First-principles data

Compound & Symmetry & Theory & one-dimensional rms displacement of Ag atoms at 0 K [Å] & one-dimensional rms displacement of Ba atoms at 0 K [Å] & one-dimensional rms displacement of Ge atoms at 0 K [Å] & one-dimensional rms displacement of Se atoms at 0 K [Å] & one-dimensional rms displacement of S atoms at 0 K [Å] \\
\hline
triclinic BaAg2GeSe3S & P1, no. 1 & r2SCAN+rVV10 & 0.055 & 0.043 & 0.042 & 0.046 & 0.056 \\